Simulation summary

amorphous In-Ga-Zn-O (In:Ga:Zn = 1:2:1), O atom (bonded to 1 In and 2 Ga; 3.39 Å from the defect) at interstitial H (charge -1; as a hydroxyl; nearest metals Zn at 2.5 Å, Zn at 2.5 Å, Ga at 2.6 Å, Ga at 2.6 Å and Ga at 2.9 Å); LAK on r²SCAN geometries (remark: such values missed their lab check; a learned potential made the glass; metals trap two of the electrons, and in HSE06 such forms are almost never as stable as charge +1; includes a lasting rearrangement of the glass); ¹⁷O NMR quadrupolar coupling parameter C_Q 4.46 MHz
amorphous gallium zinc oxide with an atomic Ga:Zn ratio of 1:2, O atom (bonded to 4 Zn; 2.88 Å from the defect) at an O vacancy with one H 3.9 Å away (charge -1; as H on metal; the missing O was bonded to 4 Zn; the metals nearest to the vacant site are Zn at 1.6 Å, Zn at 1.8 Å, Zn at 1.9 Å, Zn at 2.1 Å and Zn at 2.9 Å); DFT (r2SCAN) (remark: such values missed their lab check; a learned potential made the glass; it may ionize in a larger cell; metals trap two of the electrons, and in HSE06 such forms are almost never as stable as charge +1); ¹⁷O NMR quadrupolar coupling parameter C_Q 2.08 MHz; quadrupolar asymmetry 0.83
amorphous In-Ga-Zn oxide (In:Ga:Zn = 5:1:3), O atom (bonded to 1 In and 2 Ga at 1.87 to 2.06 Å), defect-free, quenched sample 6; DFT (r2SCAN) (remark: such values missed their lab check; a learned potential made the glass); ¹⁷O NMR quadrupolar coupling parameter C_Q -4.18 MHz; quadrupolar asymmetry 0.84
amorphous In-Ga-Zn oxide (In:Ga:Zn = 10:1:1), O atom (bonded to 3 In and 1 Zn; 2.64 Å from the defect) at interstitial H (charge -1; as H on metal; nearest metals In at 1.8 Å, Zn at 2.2 Å, In at 2.8 Å, In at 3.2 Å and In at 3.2 Å); HSE06 on r²SCAN geometries (remark: such values missed their lab check; a learned potential made the glass; usually not the lowest form at this charge; includes a lasting rearrangement of the glass); ¹⁷O NMR quadrupolar coupling parameter C_Q 1.93 MHz
amorphous In-Zn oxide (In:Zn = 2:1), O atom (bonded to 1 In and 2 Zn; 3.46 Å from the defect) at an O vacancy with one H 2.8 Å away (charge -1; as H on metal; the missing O was bonded to 3 In; the metals nearest to the vacant site are In at 1.4 Å, Zn at 2.0 Å, Zn at 2.4 Å, In at 2.5 Å and Zn at 3.2 Å); DFT (r2SCAN) (remark: such values missed their lab check; a learned potential made the glass; the structure isn't a minimum in HSE06; it may ionize in a larger cell; metals trap two of the electrons, and in HSE06 such forms are almost never as stable as charge +1); ¹⁷O NMR quadrupolar coupling parameter C_Q 4.76 MHz; quadrupolar asymmetry 0.51
amorphous indium gallium oxide with an atomic In:Ga ratio of 1:1, O atom (bonded to 2 In and 2 Ga; 3.80 Å from the defect) at interstitial H (charge +1; as a hydroxyl; nearest metals Ga at 2.5 Å, In at 2.7 Å, In at 2.7 Å, Ga at 2.8 Å and In at 3.1 Å); LAK on r²SCAN geometries (remark: such values missed their lab check; a learned potential made the glass); ¹⁷O NMR quadrupolar coupling parameter C_Q -2.74 MHz
amorphous In-Ga-Zn oxide (In:Ga:Zn = 1:4:1), O atom (bonded to 1 Ga and 2 Zn; 3.04 Å from the defect) at an O vacancy (charge 0; the missing O was bonded to 1 In and 2 Ga; nearest metals In at 1.2 Å, Ga at 1.6 Å, Ga at 3.2 Å, Ga at 3.3 Å and Ga at 3.4 Å); DFT (r2SCAN) (remark: such values missed their lab check; a learned potential made the glass; includes a lasting rearrangement of the glass); ¹⁷O NMR quadrupolar coupling parameter C_Q 6.15 MHz; quadrupolar asymmetry 0.36
amorphous indium zinc oxide with an atomic In:Zn ratio of 1:1, O atom (bonded to 3 In and 1 Zn; 3.96 Å from the defect) at an O vacancy (charge +2; the missing O was bonded to 4 In; nearest metals In at 1.7 Å, In at 2.5 Å, In at 2.7 Å, In at 2.7 Å and Zn at 3.5 Å); HSE06 on r²SCAN geometries (remark: such values missed their lab check; a learned potential made the glass; the structure isn't a minimum in HSE06); ¹⁷O NMR quadrupolar coupling parameter C_Q -3.04 MHz